r2SCAN ΔSCF on r2SCAN+rVV10 geometries gives an O atom (bonded to C and Si of the surface; accepting an H bond from O) of reacted atomic O (turned into CH3O (with CH3 from the slab, on Si)) on (101) face of alpha-cristobalite SiO2 with 2.4 O-bound trimethylsilyl groups and 2.4 OH groups per square nanometre (coverage = 0.61/nm2) (remark: its lab check passed, but had no case like this; one of several forms of this termination; other products may be lower) an O 1s binding energy (referenced to the vacuum level of the adsorbate-free surface, calibrated to one measured line) of 537.37 eV, a binding energy offset of the oxygen 1s photoemission peak from the substrate's own peak of 0.10 eV, an initial-state component of the O 1s binding energy shift with respect to the substrate line of 0.18 eV and a ΔBE_final(O 1s) vs. substrate peak of -0.08 eV. HSE06 gives F on O's site next to interstitial H in α-Al2O3 (R-3c) (charge +1, spin 1/2, about C1 symmetry, nucleus: O with 4 Al at 1.86 to 2.00 Å and 1 H at 2.00 Å, 2.0 Å from the atom with the most spin) (remark: this charge is never the stable one) a ¹⁷O principal hyperfine coupling constant (smallest in magnitude) of -36.1 MHz, an oxygen-17 hyperfine interaction tensor eigenvalue with the middle absolute value of -36.2 MHz, a largest-magnitude principal value of the ¹⁷O hyperfine tensor of -72.7 MHz and an A_iso^core(¹⁷O) of 9.23 MHz. RPBE//rev-vdW-DF2 gives SiHF2(a) → SiHF(a) + F(a) on NiSi(111)-Ni/Si (remark: not checked against measurements) a ΔE of reaction with adsorbates at infinite separation of -0.33 eV. LC-ωPBE-D3(BJ)/SMD//B3LYP-D4 with no outer waters and a literature proton hydration energy predicts that the deprotonation of aqueous [Ga(C3H4N2)(H2O)5]³⁺ to give [Ga(C3H4N2)(OH)(H2O)4]²⁺ and H⁺ (ligand, in any protonation state: imidazole) (remark: the same calculation in ωB97M-V/SMD missed its lab check; the method's mean absolute error on like measurements is 4.1 log units) has a pKa value at 25 °C of -1.0. LDA predicts that Lu-doped anatase TiO2 with 2 Lu substituting for Ti and 1 oxygen vacancy per 16 formula units (lowest-energy config. found, stress = 0, SG Pm, ideal anatase axes a ≤ b) (remark: not checked against measurements; functionals disagree on whether it's polar; the cell is polar, so this may be a frozen ferroelectric's response; includes local shifts around the defects) has a point-charge polarization with formal ionic charges of 1.2 μC/cm². rev-vdW-DF2 predicts that scission of CH3C(C)CH2* into CH3C(C)CH* and H* on γ-TiAl(110) terminated by Al has a C-H bond length in the transition state (breaking bond) of 1.44 angstrom, a ν_imag of the transition state (magnitude, slab frozen) of 747 cm^-1, a q_ads(TS), net Bader charge of -3.01 e and a ΔZPE‡ (forward) of -0.16 eV. transition-state theory on r2SCAN+rVV10 gives the reaction Si(nPr)Cl3 → Si(nPr)Cl2* + Cl* (Si(nPr)Cl3 = trichloro(propyl)silane) on bare TiN(100) (1.16 nm² cell, gas at 10 Pa) (remark: this method missed its lab check on sticking probabilities; the product can fall back, so it assumes a further step that takes 1 s) a log10 of the site-normalised net rate (s⁻¹) at 150 °C, parallel reactions not considered of 3.0, a log10 of the site-normalised net rate (s⁻¹) at 250 °C, parallel reactions not considered of 2.5, a log10 of the site-normalised net rate (s⁻¹) at 350 °C, parallel reactions not considered of 1.9 and a log10 of the site-normalised net rate (s⁻¹) at 450 °C, parallel reactions not considered of 0.0. RPBE//rev-vdW-DF2 predicts that SiCl2OC(CH3)(CHC(CH3)(O))_ad → acac_ad + SiCl2_ad on RhSi(011) (MnP prototype, Si termination, b < a < c) (acac: acetylacetonate) (remark: the saddle has no imaginary mode on a rigid slab) has a forward activation barrier from the adsorbed reactant of 0.67 eV. ωB97M-V//ωB97X-D3(BJ) predicts that the SiBr2 + Br⁺ + 2e⁻ channel in the electron ionization of gas-phase SiBr3 (remark: not checked against measurements) has a thermochemical onset at 0 K of 13.70 eV. B2GP-PLYP-D3(BJ)//ωB97X-D3(BJ) gives gaseous ZrMeCl (name: chloro(methyl)zirconium) (remark: not checked against measurements; a ground state's spin is unsure) an adiabatic ionisation potential (AIP) of 6.62 eV. transition-state theory on PBE0-D3(BJ) on r2SCAN+rVV10 geometries gives one Ar atom in a-Si4O5N2 (remark: not checked against measurements; a learned potential made the glass; uncertain by an order of magnitude or more; a real film may be far more permeable) a log₁₀[P/(mol m⁻¹ s⁻¹ Pa⁻¹)] for the dilute gas at 25 °C, 5-cell median of -52.3, a log₁₀[P/(mol m⁻¹ s⁻¹ Pa⁻¹)] for the dilute gas at 200 °C, 5-cell median of -38.1, a log₁₀[P/(mol m⁻¹ s⁻¹ Pa⁻¹)] for the dilute gas at 400 °C, 5-cell median of -30.9 and a log₁₀[P/(mol m⁻¹ s⁻¹ Pa⁻¹)] for the dilute gas at 900 °C, 5-cell median of -23.6. RPBE predicts that a single Cu adatom on a coherently strained Pt bilayer on a substrate of Ru(0001) (remark: not checked against measurements; the added element's arrangement is assumed) has a lowest hopping diffusion barrier of 0.136 eV. r2SCAN-D4/SMD//B3LYP-D4 predicts that the aqueous cleavage of the Ge-S bond of Ge(OH)3-SGeH3 (a cluster model of sulfur-passivated germanium) by HCl (3 further explicit waters, etchant at 1 mol/L, its parts already together, associative path) (remark: this method missed its lab check) has a reactant-complex free energy at 25 °C, referenced to the free reactants of 7.8 kJ mol⁻¹, a ΔG‡(TS1) vs. separated reactants (Ge–Cl formation + H transfer, 25 °C) of 66.7 kJ mol⁻¹, a Gibbs free energy change for forming the intermediate adduct from the separated reactants at 25 °C of 68.3 kJ mol⁻¹ and a Gibbs free energy of the product complex relative to the separated reactants at 25 °C of 33.0 kJ mol⁻¹. PBEsol on r2SCAN+rVV10 geometries gives a free-standing (001) film of 6 cation layers cut from polar orthorhombic (Pca21) Hf0.5Zr0.5O2 (polar axis c, Hf and Zr in alternate planes, 1×2 cell, with 2 × (OH⁻ added on the positive face and H⁺ added on the negative face), doped with 2 Gd for Hf and 1 O vacancy per 53 Å² cell, dopants in the middle layers) (remark: not checked against measurements; the doped film is only metastable) a ΔE_sol (host + bixbyite Gd2O3 → doped host + monoclinic HfO2) of 0.062 eV per Gd. PBEsol ΔSCF on r2SCAN+rVV10 geometries gives a C atom (in C11H22HfN3; bonded to H and 2 C) of reacted HfCp(NMe2)3 (split into C11H22HfN3 (on Al and Ru) and H (on Ru)) on bare RuAl(110) (coverage 1.00 per nm²) (remark: not checked against measurements; other products may be lower) a core-level C 1s binding-energy shift (relative to C bonded to H, 2 C and Hf in gaseous HfCp(NMe2)3, after adding the adsorbate-free surface's work function) of -1.30 eV. r2SCAN predicts that wurtzite ZnO doped with 25% Be on the cation sites ((0001) growth plane, -3% biaxial strain, one quasi-random Zn36Be12O48 simulation cell, free of domain walls) (remark: not checked against measurements) has a piezoelectric coefficient e31 of -0.91 C/m2, a piezoelectric coefficient e15 of -0.58 C/m2 and an e31,f of -1.11 C/m2. transition-state theory on HSE06-D3(BJ)//r2SCAN+rVV10 predicts that the reaction N-H* + MoCl5 → N-MoCl4* + HCl at a full inhibitor layer of acetic acid (bound by AcOH + NH2* → C2H3O2* + NH3; 4.3 per nm²) on amorphous Si3N4 film surface with NH2 and NH site densities of 4.3 and 4.3 nm⁻², respectively (cell footprint 1.16 nm², gas pressure set to 10 Pa) (remark: not checked against measurements; a higher saddle may lie on the way; from a constrained structure, not a true saddle; its edge-sharing tetrahedra may be unusually reactive; one patch of a glass that a learned potential made; the slab has a lower form; with estimated vibrations) has an Arrhenius parameter Ea for the rate constant from the adsorbed state at 400 °C of 0.27 eV, a decadic logarithm of the rate coefficient in s⁻¹ for reaction out of the adsorbed state at 400 °C of 11.1 and a log10 γ (γ = reaction probability per collision) at 400 °C of -1.8. r2SCAN+rVV10 predicts that the ligand transfer F* + BCl3 → Cl* + BFCl2, which hands Cl to a top Ca atom (originally bonded to 7 F) on (111)-oriented CaF2 surface (1.52 nm² surface cell) (remark: this method missed its lab check on barriers; a lower path may exist; the saddle may be that of another motion) has an activation barrier relative to the adsorbed state of 0.32 eV, a transition-state energy vs. reactants at infinite separation of -1.04 eV, a reverse barrier from the adsorbed products of 0.11 eV and an Ea,overall (largest rise from any state to a later one, incl. desorption) of 0.56 eV. PBEsol predicts that Al-doped orthorhombic Pbcn HfO2 with 6.25% of cation sites doped and charge-compensating O vacancies on 1.56% of O sites (-3% biaxial strain relative to the polar phase's (001) plane, lowest-energy orientation for this phase, one Hf30Al2O63 SQS cell) (remark: not checked against measurements) has an energy relative to the polar orthorhombic Pca2_1 film of -12.5 meV per formula unit. LAK gives Al3 Zr4 (P6/mmm, hexagonal) (r2SCAN-relaxed structure) an average carrier speed at the Fermi level of 5.67 ×10⁵ m/s. PBEsol gives wurtzite Al0.75Sc0.25N with 12.5% Mg on the cation sublattice compensated by V_N on 4.17% of N sites (stress-free, single Al30Sc12Mg6N46 special quasirandom structure, collective polarization reversal through the hexagonal-BN-like intermediate) (remark: the same calculation in r2SCAN+rVV10 missed its lab check; real films switch at far lower fields) an Ec (intrinsic, max. path slope, forward) of 9.3 MV/cm and an ideal coercive field from the steepest point of the switching energy profile, backward of 4.8 MV/cm. r2SCAN+rVV10 gives the reaction Hf(MeCp)2Me(OMe) → Hf(MeCp)2(OMe)* + Me* (Hf(MeCp)2Me(OMe) = methoxo(methyl)bis(methylcyclopentadienyl)hafnium) at a full inhibitor layer of (dimethylamino)trimethylsilane (bound by SiMe3(NMe2) → SiC5H14N* + ½ H2; 2.0 per nm²), less one molecule per cell, on bare W(110) (1.48 nm² cell) (remark: not checked against measurements; from a constrained structure, not a true saddle) an ETS − E(separated reactants) of -1.86 eV, an activation energy from the adsorbed state of 0.12 eV and a shift of the transition-state energy by the inhibitor, inhibited less uninhibited surface, each at its best site of 1.22 eV. r2SCAN gives an O atom (neighbours Ga at 1.85 Å (which has 4 O), Ga at 1.87 Å (4 O), Zn at 1.99 Å (3 O); 2.55 Å from the defect) at an O vacancy (charge 0; the missing O was bonded to 1 In, 2 Ga and 1 Zn; nearest metals In at 1.4 Å, Ga at 1.8 Å, Zn at 2.5 Å, Ga at 2.5 Å and Ga at 3.5 Å) in amorphous In-Ga-Zn oxide (In:Ga:Zn = 1:2:1) (remark: such values missed their lab check; a learned potential made the glass) a C_Q(¹⁷O) of 6.02 MHz and an electric field gradient asymmetry parameter of 0.28. r2SCAN gives Zn on Al's site in NiAl (Pm-3m) a net Bader charge of zinc of 0.15 e, a magnetic moment on the Zn atom of 0.0 μ_B, an Ω_rel of -0.3 Å^3, a closest Zn-Ni contact of 2.50 angstrom and a closest Zn-Al contact of 2.85 angstrom. r2SCAN+rVV10 gives lone tungsten atom on a free-standing one-layer 1H-WSe2 membrane with a top-side Se vacancy dimer (remark: not checked against measurements; from below, a trap on the path costs more to leave; leaving the opening costs more) a top-to-bottom penetration barrier (Eb) from the as-landed adsorbed state of 1.69 eV and a through-sheet diffusion barrier from below, starting at the landing site of 0.06 eV. B3LYP-D4/C-PCM predicts that B–O bond scission in B(OH)2-OB(OH)2, a molecular model of B2O3, via acidic hydrolysis with H3O⁺ in water (3 extra explicit H2O, [etchant] = 1 M, associative pathway) (remark: this method missed its lab check; probably too high, as the hydronium must stay beside the bond) has a Gibbs free energy increase at 25 °C between the two points that define the ωB97M-V barrier of 58.5 kJ mol⁻¹. r2SCAN predicts that a Ga atom (bonded to 4 O at 1.80 to 1.92 Å) in amorphous InGaZnO4 (cooled at 270 K/ps) (defect-free, quenched sample 3) (remark: such values missed their lab check; a learned potential made the glass) has a ⁷¹Ga quadrupolar coupling constant C_Q of 19.7 MHz and an electric field gradient asymmetry parameter of 0.77. PBEsol predicts that Bi1 Pd3 (Pmma, orthorhombic) (r2SCAN-optimized geometry, lattice parameters a > b > c) has a G/A (ballistic) across (111) of 0.384 ×10¹⁵ S/m². B3LYP-D4/C-PCM with no outer waters predicts that aqueous [Pt(NH3)4]²⁺ (square planar, singlet) has a bond length r(N-H) at the H bearing the most positive charge of 1.027 angstrom, a zero-point energy of 415.6 kJ mol⁻¹, a harmonic vibrational wavenumber of the in-phase Pt–ligand stretch of 526 cm^-1 and a CN of Pt of 4. r2SCAN predicts that 4.5×10²⁰ cm⁻³ As-doped SiC (polytype 3C, F-43m, Si-site dopant fraction 0.926%) (periodic charge-neutral doping, pristine r2SCAN lattice constants) (remark: not checked against measurements) has an average relative lattice constant change expected on relaxing the supercell of 0.027 %, a linear lattice strain per unit dopant concentration of 0.60 Å^3 and a calculated lattice-strain contribution to the doping-induced band gap change of 0.001 eV. r2SCAN gives a Ga atom (bonded to 4 O; 2.55 Å from the defect) at interstitial H (charge -1; as a hydroxyl; nearest metals In at 2.4 Å, In at 2.5 Å, Ga at 2.6 Å, Zn at 2.7 Å and Zn at 2.8 Å) in amorphous In-Ga-Zn-O (In:Ga:Zn = 3:1:2) (remark: not checked against measurements; a learned potential made the glass; metals trap two of the electrons, and in HSE06 such forms are almost never as stable as charge +1; without the cell's charged background, about 0.2 eV higher per unit of positive charge; with the core hole its sign may differ) an initial-state ΔBE(Ga 1s) vs. the Ga mean in the defect-free film of -0.14 eV and an initial-state Ga 1s core-level binding energy shift relative to the same atom in the defect-free structure of -0.13 eV. one-shot HSE06 on r2SCAN+rVV10 orbitals and geometries gives a free-standing rock-salt (Fm-3m) MgO(100) slab with 8 cation layers (2×2 cell, with 1 × (O replaced by 2 F) on each face per 35 Å² cell) (remark: not checked against measurements) a surface energy (mean of both faces, relative to the crystal and free HF and H2O at 0 K) of 0.44 J m-2, an energy relative to the bulk rock salt (Fm-3m) phase and free HF and H2O at 0 K of 60.6 meV per cation, a substitution energy per O replaced with 2 F, relative to the clean slab, with HF as reactant and H2O as by-product (negative if exothermic) of -1.176 eV and a change in ionization potential relative to the bare film (from the bulk VBM, averaged over both surfaces) of 1.57 eV.